1. AlB2GaInN5 (Cm): AM05 (remark: doubtful: it includes the strain energy of another functional's geometry) ΔE_mix vs. Cm GaAl2B2N5 and Cm GaIn2B2N5 35.46 meV/atom